Within DFT-HSE06, ZnBe2N2 in P-3m1 is found to have a net spin moment of 0.00 μB per atom.

Na2ThGe2O7 in P-1 was studied in DFT-r2SCAN, where its net spin moment equals 0.00 μB per atom.

Within DFT-r2SCAN, Ag2V2O7 in C2/m is found to have a net spin moment of 0.00 μB per atom.

Li2SrCdP2 in Pmc2_1 was studied in DFT-PBEsol, where its net spin moment equals 0.00 μB per atom.

CNI in R3m was studied in rev-vdW-DF2, where its net spin moment equals 0.00 μB per atom.

Within DFT-r2SCAN, Ti3MnOs3Ir in R-3m is found to have a net spin moment of 0.48 μB per atom.

barium rhodate in Pnma was studied in DFT-PBE, where its net spin moment equals 0.00 μB per atom.

Ca2Ir3Be in R-3m was studied in DFT-r2SCAN, where its net spin moment equals 0.09 μB per atom.

Within r²SCAN+rVV10, Na2PbS2 in Pbcn is found to have a net spin moment of 0.00 μB per atom.

Within DFT-r2SCAN, LiTlHgTe2 in I-4m2 is found to have a net spin moment of 0.00 μB per atom.

Within DFT-r2SCAN, AuP in Cmcm is found to have a net spin moment of 0.00 μB per atom.

Within r²SCAN+rVV10, LiVF3 in P2_1/c is found to have a net spin moment of 0.00 μB per atom.

Within r²SCAN+rVV10, chloryl fluoride in P1 is found to have a net spin moment of 0.00 μB per atom.

RbSbS2 in P-1 was studied in r²SCAN+rVV10, where its net spin moment equals 0.00 μB per atom.

NaMg2PBr2 in P-3m1 was studied in r²SCAN+rVV10, where its net spin moment equals 0.00 μB per atom.

Li5Ag5Cu2Se6 in C2 was studied in DFT-r2SCAN, where its net spin moment equals 0.00 μB per atom.

Within r²SCAN+rVV10, BiGaO3 in Pcca is found to have a net spin moment of 0.00 μB per atom.

Within DFT-r2SCAN, Y3AuAl5 in P-62m is found to have a net spin moment of 0.00 μB per atom.

Within DFT-r2SCAN, CdInAsS in R3m is found to have a net spin moment of 0.00 μB per atom.

Within r²SCAN+rVV10, La2Ru2I in P6_3/mmc (remark: the magnetic order is undecided) is found to have a net spin moment of 0.26 μB per atom.

Within DFT-r2SCAN, Ni20B6As3 in Fm-3m is found to have a net spin moment of 0.00 μB per atom.

ZnCr2O2Cl4 in Cm was studied in DFT-r2SCAN (remark: the magnetic order is undecided), where its net spin moment equals 0.67 μB per atom.

Within DFT-HSE06, KTlSe in F-43m is found to have a net spin moment of 0.00 μB per atom.

Within r²SCAN+rVV10, FeZrO3 in R-3 is found to have a net spin moment of 0.80 μB per atom.